{"compound": "elementary step SiF₂* + * → SiF* + F* on Ru(0001)", "method": "harmonic transition-state theory on optB88-vdW//rev-vdW-DF2", "remark": "the same calculation in rev-vdW-DF2 missed its lab check on barriers", "log10 of the forward rate constant in s⁻¹ at 200 °C": 2.2, "log10 of the forward rate constant in s⁻¹ at 300 °C": 4.1, "log10 of the forward rate constant in s⁻¹ at 400 °C": 5.4, "log10(k_rev/s⁻¹) at 300 °C, per site at unit coverages": 9.3, "reactive sticking coefficient at 300 °C (log10)": 0.0}